Relaxed structures from a DFT study of C on Si's site next to Ge on Si's site in Si3N4 (P63/m)

They can include metastable forms and reference structures, such as a clean host or a free molecule. Learned potentials proposed many of the starting structures, and made any amorphous part.

A periodic cell (CGeN96Si70, charge -3, net moment 1 μB), relaxed in HSE06:
168
Lattice="0 -13.173 0 11.4082 -6.5865 0 -3.8027 6.5865 11.6245" pbc="T T T"
N 8.613 -15.36 0.724
Si 10.013 -14.339 0.718
N 5.261 -12.943 0.729
N 1.382 -11.188 0.681
N 8.976 -11.204 0.721
Si -0.196 -10.514 0.702
Si 7.386 -10.498 0.719
N -0.011 -8.787 0.717
N 7.578 -8.78 0.735
N 4.8 -8.715 0.722
Si 1.584 -8.113 0.725
Si 9.174 -8.097 0.715
Si 6.218 -7.731 0.715
N 1.428 -6.394 0.733
N 8.974 -6.362 0.723
N 5.166 -4.597 0.719
Si 5.338 -14.663 0.765
Si 3.567 -3.866 0.76
N 3.767 -2.156 0.912
N 1.367 -2.045 0.999
C 2.578 -1.564 1.576
Si 2.254 -11.705 2.087
Si 0.222 -2.668 2.117
N 10.392 -17.594 2.158
Si 7.81 -15.843 2.184
N 6.252 -15.118 2.193
N 2.619 -13.356 2.153
N 9.986 -13.395 2.171
Si 5.175 -12.019 2.179
Si 9.823 -11.658 2.169
N 6.584 -10.985 2.18
N 3.822 -10.948 2.168
Si 4.013 -9.249 2.172
N 2.424 -8.557 2.179
N 10.014 -8.538 2.173
N 6.196 -6.786 2.173
Si 1.381 -5.437 2.188
Si 8.979 -5.425 2.171
Si 6.009 -5.061 2.168
N 2.807 -4.457 2.21
N -0.001 -4.421 2.196
N 7.6 -4.384 2.18
Si 2.452 -1.307 3.451
N 8.637 -15.372 3.636
Si 10.035 -14.349 3.62
N 5.264 -12.968 3.635
N 1.393 -11.256 3.57
N 8.973 -11.216 3.626
Si -0.178 -10.535 3.602
Si 7.394 -10.497 3.625
N 0.008 -8.809 3.618
N 7.601 -8.778 3.638
N 4.814 -8.748 3.634
Si 1.591 -8.119 3.632
Si 9.2 -8.104 3.625
Si 6.224 -7.738 3.628
N 1.402 -6.399 3.642
N 9.004 -6.376 3.628
N 5.196 -4.654 3.638
Si 5.42 -14.699 3.659
Si 3.619 -3.934 3.652
N 0.963 -2.203 3.658
N 3.891 -2.256 3.776
Si 2.215 -11.742 5.026
N 2.406 -0.271 5.029
Si 5.185 -12.026 5.074
N 3.797 -10.997 5.066
N 6.579 -10.985 5.081
Si 4.005 -9.283 5.079
N 2.427 -8.567 5.087
N -1.411 -6.813 5.064
N 6.2 -6.799 5.091
Si 1.374 -5.44 5.09
Si 8.994 -5.436 5.08
Si -1.596 -5.085 5.077
Si 6.027 -5.074 5.09
N -0.011 -4.408 5.104
N 2.793 -4.446 5.097
N 7.615 -4.398 5.087
Si 0.194 -2.679 5.082
Si 7.835 -2.683 5.101
N -1.401 -1.979 5.092
N 6.274 -1.956 5.109
N -1.002 2.155 5.062
N 8.637 -15.376 6.548
N 5.216 -12.967 6.531
N 1.378 -11.232 6.492
N 8.971 -11.214 6.523
Si -0.199 -10.515 6.519
Si 7.395 -10.501 6.531
N 0.003 -8.799 6.514
N 4.809 -8.765 6.535
N 7.594 -8.782 6.546
Si 1.585 -8.116 6.54
Si 9.186 -8.109 6.537
Si -1.383 -7.756 6.529
Si 6.214 -7.746 6.542
N 1.411 -6.393 6.54
N 9.012 -6.382 6.535
N 5.183 -4.617 6.537
Si 3.593 -3.912 6.54
N 1.009 -2.19 6.541
Si 5.399 -1.526 6.544
Si 2.417 -1.165 6.488
N 3.808 -2.203 6.563
N -1.404 -6.8 7.936
Si 5.166 -12.005 7.971
N 3.783 -10.971 7.968
N 6.566 -10.983 7.976
Si 3.992 -9.261 7.989
N 2.417 -8.557 7.996
N 6.177 -6.79 7.992
Si 1.38 -5.439 7.994
Si -1.597 -5.089 7.988
Si 6.016 -5.056 7.999
N -0.001 -4.4 7.993
N 2.781 -4.414 7.986
N 7.606 -4.391 7.983
Si 0.203 -2.684 7.987
Si 7.829 -2.663 8.036
N -1.386 -1.981 7.982
N 6.228 -1.964 7.996
N 2.384 -0.209 7.96
Si -2.42 1.158 7.991
Si 2.195 1.51 7.961
N -1.009 2.164 7.976
Si 7.389 -10.487 9.426
N 0.006 -8.784 9.425
N 4.788 -8.757 9.447
N 7.579 -8.766 9.44
Si 6.195 -7.739 9.448
N 1.459 -6.375 9.44
N 5.164 -4.617 9.442
N -2.434 -4.542 9.398
Si 3.578 -3.908 9.446
N 3.771 -2.191 9.418
N 0.994 -2.147 9.435
Si -2.222 -1.53 9.436
Si 5.361 -1.496 9.431
Si 2.405 -1.145 9.42
N -2.357 0.192 9.43
N 5.169 0.233 9.416
N 1.362 1.962 9.421
Si -0.223 2.694 9.443
N -2.75 4.424 9.433
Si 1.571 -8.101 9.459
Si -1.373 -7.695 9.475
N -1.277 -6.686 10.738
Si -1.574 -5.101 10.841
N 7.615 -4.483 10.846
Si 5.165 -12.012 10.884
N 3.782 -10.969 10.887
N 6.574 -10.997 10.878
Si 3.974 -9.254 10.907
N 2.381 -8.567 10.928
N 6.148 -6.807 10.898
Si 1.337 -5.429 10.897
Si 6.028 -5.065 10.892
N 2.767 -4.4 10.894
N 0.006 -4.339 10.894
Si 0.202 -2.651 10.894
N -1.389 -1.96 10.893
N 6.129 -1.894 10.873
N 2.383 -0.196 10.882
Si -2.41 1.14 10.895
Si 2.188 1.53 10.884
N -1.01 2.182 10.909
Ge -3.512 3.997 11.117
